Calculations on the point defect Fe_Hf in monoclinic hafnium oxide (spin state with total moment 5 μB for defect charge +1 and 4 μB for defect charge 0) with DD-r²SCAN (remark: the spin is unsure; a lower electronic state was found; such values missed their lab check) yield a vertical emission energy if radiative (electron capture at charge +1) of 4.07 eV.